r2SCAN+rVV10 predicts that a neutral Ga atom on Si's site in clean Si(001)-2×1 at an in-plane strain of −1.5% (2.29 nm² cell) (remark: includes a rearrangement of the surface) has a bond length averaged over all bonds from a second-atomic-layer Ga atom to the host lattice of 2.45 angstrom.